{"compound": "Nd2Hf2O7", "space_group": "Fd-3m", "system": "(110) surface", "method": "DFT (r2SCAN)", "surface energy per unit area [J/m2]": 1.52}
{"compound": "MgZn₃O₄ (101̄0) surface", "space_group": "P6₃mc", "method": "DFT (r2SCAN)", "surface energy per unit area [J/m2]": 1.14}
{"compound": "LiPr2TaO6", "space_group": "P21/c", "system": "(011) surface", "method": "DFT (r2SCAN)", "remark": "perhaps lowered by a distortion", "surface energy per unit area [J/m2]": 1.22}
{"compound": "YPtAu2", "space_group": "Pmmn", "system": "(021) surface", "method": "DFT (r2SCAN)", "surface energy per unit area [J/m2]": 1.17}
{"compound": "Fe₃Co₄Ge (113) surface", "space_group": "P4/mmm", "method": "DFT (r2SCAN)", "surface energy per unit area [J/m2]": 2.45}
{"compound": "AgCr2F7", "space_group": "Imma", "system": "(011) surface", "method": "DFT (r2SCAN)", "surface energy per unit area [J/m2]": 0.70}
{"compound": "ZnTiN2", "space_group": "P21", "system": "(101) surface", "method": "r²SCAN+rVV10", "surface energy per unit area [J/m2]": 1.89}
{"compound": "TlCa₂VRe₂O₁₂ (010) surface", "space_group": "C2/c", "method": "DFT (r2SCAN)", "surface energy per unit area [J/m2]": 0.10}
{"compound": "NiPdSb₂ (011̄1) surface", "space_group": "P3̄m1", "system": "no spin", "method": "r²SCAN+rVV10", "surface energy per unit area [J/m2]": 1.15}
{"compound": "SrO2", "space_group": "P3121", "system": "(20-25) surface", "method": "DFT (r2SCAN)", "remark": "perhaps lowered by a distortion", "surface energy per unit area [J/m2]": 0.52}
{"compound": "MgTa4C5", "space_group": "I4/m", "system": "(310) surface", "method": "DFT (r2SCAN)", "surface energy per unit area [J/m2]": 1.59}
{"compound": "InTi₃N₂ (101̄2) surface", "space_group": "P6₃/mmc", "method": "DFT (r2SCAN)", "surface energy per unit area [J/m2]": 1.68}
{"compound": "NiCuAs₂ (011̄1) surface", "space_group": "P3̄m1", "system": "no spin", "method": "DFT (r2SCAN)", "surface energy per unit area [J/m2]": 0.83}
{"compound": "W₂Co₃Si (112̄2) surface", "space_group": "P6₃/mmc", "system": "no spin", "method": "DFT (PBEsol)", "surface energy per unit area [J/m2]": 3.22}
{"compound": "Fe₅SiB₂ (211) surface", "space_group": "I4/mcm", "method": "DFT (r2SCAN)", "surface energy per unit area [J/m2]": 2.46}
{"compound": "Ir₃Cu₃Ga₈ (211) surface", "space_group": "Pm3̄m", "method": "DFT (r2SCAN)", "remark": "perhaps lowered by a distortion", "surface energy per unit area [J/m2]": 0.90}
{"compound": "Cu₃Ta₇O₁₉ (101̄1) surface", "space_group": "P6₃/m", "method": "DFT (r2SCAN)", "remark": "may be polar", "surface energy per unit area [J/m2]": 1.42}
{"compound": "Li₄Cu₂SbAsS₈ (110) surface", "space_group": "P1", "method": "DFT (r2SCAN)", "surface energy per unit area [J/m2]": 0.25}
{"compound": "InAlTe₂ (110) surface", "space_group": "C2/c", "method": "r²SCAN+rVV10", "remark": "perhaps lowered by a distortion", "surface energy per unit area [J/m2]": 0.31}
{"compound": "LuTaOs₂ (311) surface", "space_group": "Fm3̄m", "method": "r²SCAN+rVV10", "surface energy per unit area [J/m2]": 3.17}
{"compound": "BaAu₂O₂ (103) surface", "space_group": "I4₁/amd", "method": "r²SCAN+rVV10", "surface energy per unit area [J/m2]": 0.80}
{"compound": "CaO (101̄2) surface", "space_group": "P6₃/mmc", "method": "DFT (r2SCAN)", "surface energy per unit area [J/m2]": 1.18, "lab value": "CaO (Fm-3m): mean surface energy 1.31 J/m² (heat of solution)"}
{"compound": "Zn₄PSeSBr (110) surface", "space_group": "I4̄", "method": "DFT (r2SCAN)", "surface energy per unit area [J/m2]": 0.67}
{"compound": "Cr₃VO₆ (101̄7) surface", "space_group": "R3̄", "method": "r²SCAN+U", "surface energy per unit area [J/m2]": 1.82}
{"compound": "Na₂PtCuAl₄Ge₂ (102) surface", "space_group": "P4mm", "method": "DFT (r2SCAN)", "surface energy per unit area [J/m2]": 0.99}
{"compound": "Rb₂BeSiO₄ (101̄0) surface", "space_group": "P6₃mc", "system": "another cut", "method": "DFT (r2SCAN)", "remark": "may be polar", "surface energy per unit area [J/m2]": 1.15}
{"compound": "CrSn₆Ge₆Te₁₃ (010) surface", "space_group": "P1", "method": "DFT (PBEsol)", "surface energy per unit area [J/m2]": 0.34}
{"compound": "CsScO(CN₂)", "space_group": "P4/nmm", "system": "(001) surface plane", "method": "r²SCAN+rVV10", "surface energy per unit area [J/m2]": 0.20}
{"compound": "Ba3Si6O12N2", "space_group": "Cm", "system": "(021) surface", "method": "DFT (r2SCAN)", "surface energy per unit area [J/m2]": 0.86}
{"compound": "Ta(SeO₃)F₃ (101̄2) surface", "space_group": "P3", "method": "r²SCAN+rVV10", "surface energy per unit area [J/m2]": 0.46}
{"compound": "TiWRe2", "space_group": "Fm-3m", "system": "(331) surface", "method": "DFT (PBEsol)", "surface energy per unit area [J/m2]": 3.69}
{"compound": "Ba₁₇HgSb₆(BO₃)₆ (0001) surface", "space_group": "P31m", "method": "DFT (r2SCAN)", "remark": "may be polar", "surface energy per unit area [J/m2]": 0.60}